First-principles data

Compound, Symmetry, Case, Method, Remark, Result
"H2O2 cleavage of the In-N bond in In(NH2)2(NH3)-NHIn(NH2)2(NH3), a cluster model of InN, in aqueous solution, with the O-O bond of H2O2 left intact", -, "3 added explicit waters, c(etchant) = 1 mol/L, via initial addition of the new group to the metal", PBE0-D3(BJ)/SMD//B3LYP-D4, "this method missed its lab check; includes the metal's uptake of water; the metal may hold too few waters; forms with a further bridge, which can be much lower, were left out", "Gibbs energy of the reactant complex relative to the separated reactants (25 °C) -187.5 kJ/mol; Gibbs energy of the first transition state relative to the separated reactants (In-O forms, 25 °C) -168.7 kJ/mol; Gibbs energy of the intermediate relative to the separated reactants (with the bond whole and a new group other than water on the metal, 25 °C) -196.4 kJ/mol; Gibbs energy of the second transition state relative to the separated reactants (In-N breaks, 25 °C) -152.2 kJ/mol; Gibbs energy of the product complex relative to the separated reactants (25 °C) -180.7 kJ/mol"
Si, Fd-3m, "cleavage through a sheet of interstitial Fe in the (111) plane, 1.95 Fe per nm² or 1 per 4 primitive cells of the plane, neutral cell, cut between atomic planes 2.36 Å apart", r2SCAN meta-GGA, -, traction (at a rigid opening of 2.2 Å) 3.10 GPa
"the aqueous cleavage of the Zn-O bond of Zn(OH)(H2O)2-OZn(OH)(H2O)2 (a cluster model of an oxide of In, Ga, Zn or Sn, such as IGZO or ITO) by NH2OH (by its O)", -, "3 further explicit waters, etchant at 1 mol/L, an alternative to the lowest path found, a path on which the metal first binds the new group", LC-ωPBE-D3(BJ)/SMD//B3LYP-D4, "this method missed its lab check; the metal has fewer neighbors than in many solids, so may react far more easily than its film; the metal may hold too few waters; ωB97M-V's barriers on metals are below measured ones; forms with a further bridge, which can be much lower, were left out", Gibbs energy barrier at 25 °C (largest rise from the reactants or any minimum reached first) 34.2 kJ/mol
C out-diffusion at the Al-terminated θ-CuAl2(001) surface, -, "1.4 × 10¹⁴ C atoms/cm², migration from the most favorable site 2.15–5 Å deep to the most favorable one no deeper than 2.15 Å", r2SCAN+rVV10 + harmonic transition-state theory on rescaled rev-vdW-DF2 geometries and vibrations, not checked against measurements, log10 of the rate constant in s⁻¹ (200 °C) 6.0; log10 of the rate constant in s⁻¹ (300 °C) 7.2; log10 of the rate constant in s⁻¹ (400 °C) 8.1